{"compound": "Er2CuO4", "space_group": "I4/mmm, tetragonal", "method": "r2SCAN", "remark": "4f moments left out", "net spin moment [μB/atom]": 0.0}
{"compound": "Li2MgO2", "space_group": "P-3m1, trigonal", "method": "r2SCAN", "net spin moment [μB/atom]": 0.0}